r2SCAN gives orthorhombic intermetallic Pd3Sn (#59) an absorption of a small sphere in water (400 to 700 nm) of 22 μm²/μm³ and an absorption of a small sphere in water (700 to 1350 nm) of 5.5 μm²/μm³.
r2SCAN predicts that YMg2Ag3 (P4/mmm) has an absorption of a small sphere in water (400 to 700 nm) of 31 μm²/μm³ and an absorption of a small sphere in water (700 to 1350 nm) of 3.6 μm²/μm³.
r2SCAN gives orthorhombic intermetallic NiRuGaAl (#47) an absorption of a small sphere in water (400 to 700 nm) of 18 μm²/μm³ and an absorption of a small sphere in water (700 to 1350 nm) of 5.5 μm²/μm³.
r2SCAN gives hexagonal intermetallic La3Ir2In4 (#174) an absorption of a small sphere in water (400 to 700 nm) of 15 μm²/μm³ and an absorption of a small sphere in water (700 to 1350 nm) of 5.6 μm²/μm³.